Computed values

Formula, Symmetry, Theory, Remark, Result
Cu2NaKSe2, P-3m1, TASK, -, hole mass (harmonic mean over directions) 0.308 m_e
CaMnSe2O8, C2/m, r2SCAN+rVV10, doubtful, hole mass (harmonic mean over directions) 3.869 m_e
LaInOTe2, Aem2, r2SCAN, -, hole mass (harmonic mean over directions) 0.446 m_e; highest zone-centre vibration of the computed cell 462.5 cm⁻¹
CdAgLaSb2, P3m1, r2SCAN, -, hole mass (harmonic mean over directions) 0.181 m_e
SiGe3N4O2, P1, LDA, -, hole mass (harmonic mean over directions) 1.636 m_e
Ga2CdGeAs4, I-42m, TASK, -, hole mass (harmonic mean over directions) 0.162 m_e
CsCl3, R-3m, PBEsol, doubtful, hole mass (harmonic mean over directions) 2.020 m_e
Rb2Sb2STe3, P1, r2SCAN+D3(BJ), doubtful, hole mass (harmonic mean over directions) 1.496 m_e
SiGe3S8, I-42m, GLLB-SC, -, hole mass (harmonic mean over directions) 1.796 m_e
Ta3VO10, P1, BEEF-vdW, -, hole mass (harmonic mean over directions) 3.894 m_e; energy of mixing from Ta2O5 and V2O5 in the C2/c structure 16.40 meV/atom
Be4HgSTe4, R3m, SOGGA, doubtful: the gap is so narrow that the bands may be inverted, hole mass (harmonic mean over directions) 0.286 m_e
Zn4TeSe3, Cm, HSE06, -, hole mass (harmonic mean over directions) 0.409 m_e; shear modulus (Hill average) 11.04 GPa; Young's modulus (Hill average) 29.91 GPa; highest zone-centre vibration of the computed cell 245.5 cm⁻¹; energy of mixing from ZnSe and ZnTe in the I4/m structure 12.49 meV/atom; Poisson's ratio (Hill average) 0.354